Computed values

Formula, Symmetry, System, Method, Remark, Result
tetragonal Mn2BaC2, "I4/mmm, no. 139", "(100) surface plane, 8.9 Å film", PBEsol+DMFT, -, largest lasting moment of a d shell in the paramagnet 1.315 μB; largest instantaneous moment of a d shell 2.263 μB; mass enhancement of the quasiparticles 2.019
monoclinic Zr2Hf5N2, "C2/m, no. 12", -, r²SCAN+SOC, doubtful: it includes the strain energy of another functional's geometry, energy of formation -0.84 eV/atom
monoclinic CoZrHfSi2, "C2/m, no. 12", "neutral antisite Co on the Hf sublattice (Co_Hf), 30-atom cell", r²SCAN+rVV10, "doubtful: the cells may be in different spin or electronic states, so their differences needn't come from the stated change", density of states within about 0.4 eV of the Fermi level 0.498 states/eV per atom
Bi2O2ClBr, P4mm, "sheet, 1 layer", PBEsol+D3(BJ), -, theoretical smallest direct gap 3.088 eV
Ca3Ag6SnSi5, Fmm2, -, HSE, -, energy of formation -0.25 eV/atom
trigonal Ni3CaSr, "P3m1, no. 156", "(11-20) surface plane, 6.0 Å film", r²SCAN, -, net moment 0.33 μB/atom
rhombohedral sodium zirconium chloride (Na2ZrCl6), "R-3, no. 148", "nanosheet, 4 layers", DFT-LDA, doubtful, mean electron mass 2.12 m_e
monoclinic monocalcium aluminate (CaAl2O4), "P2_1/m, no. 11", "Ni atom occupying a Ca lattice site (Ni_Ca), 1 in 4", PBEsol+DMFT, -, largest lasting moment of a d shell in the paramagnet 1.922 μB; largest instantaneous moment of a d shell 1.944 μB
cubic Co4NbSc, "F-43m, no. 216", -, HSE, -, density of states within about 0.4 eV of the Fermi level 0.727 states/eV per atom
Mg2Pd3Sn, P-3m1, "(10-10) surface, 15.6 Å film", GGA-PBEsol, -, work function 3.83 eV
TmVO4, I41/amd, "(100) surface, 3.5 Å film", GGA-PBEsol, -, surface energy 0.61 J/m2
orthorhombic Ti5NbSi6, "Immm, no. 71", "neutral N interstitial defect (N_i), 24-atom cell, from the pure elements", MACE-MPA-0 (machine-learned potential), -, defect formation energy -0.42 eV
NbV2C, Cmcm, "(010) surface, 13.2 Å film", HSE, doubtful: it includes the strain energy of another functional's geometry, surface energy 3.20 J/m2
monoclinic Zr5S2, "C2/c, no. 15", "(001) surface plane, 6.4 Å film", HSE, doubtful: it includes the strain energy of another functional's geometry, surface energy 1.65 J/m2
monoclinic CdNa6Ge2, "C2/m, no. 12", "(010) surface plane, 10.4 Å film", r²SCAN, -, mean distance to the nearest neighbour 2.866 Å; distance between the film's outermost nuclei 8.185 Å; shortest distance between two atoms 2.558 Å
monoclinic sodium aurate (NaAuO2), "P2_1/m, no. 11", "neutral Au vacancy (V_Au), 32-atom cell, from the pure elements", GGA-PBEsol, -, defect formation energy 3.00 eV
Ni8Pt2Fe, -, "(100) slab, about 12 Å thick (on the ordered crystal's own axes), with Co for the outermost Pt", HSE, -, net moment 1.14 μB/atom
NbAu2Ag, P4/mmm, "(110) surface, 8.1 Å film", r²SCAN, -, density of states within about 0.2 eV of the Fermi level 0.831 states/eV per atom
MgBi2O4, C2/m, "Se substituting for O (next to 1 Bi and 2 Mg), 1 in 16", DD-r²SCANH, -, theoretical widest gap near the Fermi level 3.341 eV; theoretical gap between filled and empty levels 3.341 eV
trigonal Al2Ga3InN6, "P31m, no. 157", "(10-10) surface plane, 14.5 Å film", N12-SX, -, ionization energy 6.52 eV
hexagonal SrAs, "P-6m2, no. 187", "(11-20) surface plane, 14.4 Å film", r²SCAN, -, surface energy 0.82 J/m2
orthorhombic CoHfSi, "Pnma, no. 62", "(001) surface plane, 10.5 Å film", GGA-PBEsol, -, density of states within about 0.2 eV of the Fermi level 0.855 states/eV per atom
MoRh2, Pnma, -, r²SCAN, -, energy of formation -0.26 eV/atom
monoclinic bismuth oxyselenide (Bi2O2Se), "C2/c, no. 15", "(100) surface plane, 8.3 Å film", HISS+SOC, doubtful: it includes the strain energy of another functional's geometry, surface energy 0.10 J/m2
tetragonal NiZnLaGe2, "I-4m2, no. 119", -, r²SCAN, -, lattice constant a 4.186 Å; lattice constant c 10.37 Å; density 7.459 g/cm³; mean distance to the nearest neighbour 2.617 Å; shortest distance between two atoms 2.464 Å
Zr3Ir, C2, "Cu substituting for Ir, 1 in 8", r²SCAN+rVV10, doubtful: it includes the strain energy of another functional's geometry, substitution energy 2.10 eV
InGaAl8N10, P4/m, -, MS0, -, mean electron mass 0.40 m_e
V2Ru3Ir3, Pm, "neutral Ru-on-V antisite (site 1 of 2), 32-atom cell, from the pure elements", BLYP, doubtful: it includes the strain energy of another functional's geometry, defect formation energy 0.96 eV
monoclinic MoNbS4, "Cm, no. 8", "nanosheet, 1 layer", r²SCAN+rVV10, -, density of states within about 0.2 eV of the Fermi level 0.452 states/eV per atom
hexagonal ordered GaSe0.75S0.25, "P-6m2, no. 187", "neutral Se vacancy (V_Se) (site 3 of 3), 48-atom cell, from the pure elements", rVV10, -, defect formation energy 2.53 eV
tetragonal InPd2Y2, "P4/mbm, no. 127", "(100) surface plane, 7.7 Å film", r²SCAN+SOC, -, density of states within about 0.2 eV of the Fermi level 0.611 states/eV per atom
CsCl-type potassium fluoride, -, "(110) surface plane, 11.2 Å film", r²SCAN, -, surface energy 0.38 J/m2